Calculations on Ba2MgBi2 (space group Cmc21) with r2SCAN+rVV10 yield a mean phonon frequency (Ba) of 78 cm-1, a mean phonon frequency (Mg) of 189 cm-1 and a mean phonon frequency (Bi) of 69 cm-1.

Calculations on monoclinic Mg2MnN2 (space group C2/m) (calculated at 600 K) with r²SCAN yield a lattice thermal conductivity of 6.3 W/(m K), an isotopically pure lattice thermal conductivity of 6.3 W/(m K), a lattice thermal conductivity in 100 nm grains of 4.4 W/(m K), a lattice thermal diffusivity of 1.9 mm²/s, an isochoric heat capacity of 3.25 MJ/(m³ K) and a heat capacity weighted anharmonic linewidth percent of frequency of 3.2.

Calculations on rhombohedral ordered Mg0.5Hg0.5S (space group R3m) with r²SCAN yield a highest mode slope of 9.6 cm-1/GPa, a highest mode Gruneisen parameter of 1.71, a least Gruneisen parameter of modes from 50 cm-1 of 0.93 and a bulk modulus of 59 GPa.

With r²SCAN, we obtain for BaMgO2 (space group Cmcm) (at 600 K) a lattice thermal conductivity within one 100 nm grain (a) of 3.5 W/(m K), a lattice thermal conductivity within one 100 nm grain (b) of 1.9 W/(m K) and a lattice thermal conductivity within one 100 nm grain (c) of 2.9 W/(m K).